We ran SevenNet-l3i5+D3(BJ) (machine-learned potential) on BaAg2SnSeS2Te [#1] and found that its energy of mixing from BaAg2SnSe3Te and BaAg2SnS3Te in the P1 structure is 3.176 meV/atom.